Calculated properties

Calculations on the C<sub>Si</sub>–Hf<sub>Si</sub> complex in beta-Si<sub>3</sub>N<sub>4</sub> (P6<sub>3</sub>/m) (charge -1, spin 1/2, about Cs symmetry, nucleus: N with 3 Si at 1.73 to 1.75 Å, 3.84 Å from the atom with the most spin, mean of 2 alike) with r2SCAN on HSE06 geometries yield a quadrupole coupling eQVzz/h of ¹⁴N of -2.29 MHz and a net spin on the atom (in its Voronoi cell) of 0.010 electrons.